| Crystal | Space group | Functional | Theoretical density [g/cm³] | Energy relative to competing phases [meV/atom] | Cohesive energy of the solid [eV atom⁻¹] | Electronic DOS g(E_F) [per eV per atom] |
|---|---|---|---|---|---|---|
| intermetallic BaCdInBi2 | I-4m2, #119 | r²SCAN+rVV10 | 7.79 | 108 | 2.69 | 0.54 |